1. InGaZnO<sub>4</sub> (amorphous), O atom (bonded to 2 Ga; to 1 In and 2 Ga without the defect; 2.68 Å from the defect) at an O vacancy holding one H (charge -1; as H on metal; the missing O was bonded to 2 In, 1 Ga and 1 Zn; nearest metals Zn at 1.6 Å, Ga at 2.2 Å, In at 2.4 Å, Ga at 3.1 Å and In at 3.3 Å): DFT (r2SCAN) (remark: not checked against measurements; a learned potential made the glass; metals trap two of the electrons, and in HSE06 such forms are almost never as stable as charge +1; without the cell's charged background, about 0.2 eV higher per unit of positive charge; with the core hole its sign may differ) initial-state O 1s binding-energy shift (relative to its element's mean in the defect-free film) -1.01 eV, initial-state O 1s binding-energy shift (relative to the same atom without the defect) -0.46 eV